Computed values

r2SCAN+rVV10 run on InSnBi (P63/mmc), (10-11) surface finished: specific surface energy = 0.52 J/m²
DFT (r2SCAN) run on LuBO3 (P63/m, hexagonal), (11-21)-oriented surface finished: specific surface energy = 1.31 J/m²
hybrid DFT (HSE06) run on La6RhO12 (R-3, rhombohedral) (remark: without scattering by spins) finished: phonon thermal conductivity along a at room temperature from the BTE with HSE06 force constants = 2.26 W m-1 K-1, lattice thermal conductivity along the b axis at room temperature from the Boltzmann transport equation with HSE06 = 2.26 W m-1 K-1, κL along c at room temperature (HSE06, phonon BTE) = 2.77 W m-1 K-1, HSE06-BTE average κ_lat at room temperature with no isotope scattering = 2.43 W m-1 K-1, maximum directional lattice thermal conductivity κ_lat at room temperature (BTE with HSE06 force constants) = 2.77 W m-1 K-1
DFT (r2SCAN) run on LaTa2O5N (P21, monoclinic) finished: volume = 13.1 Å³/atom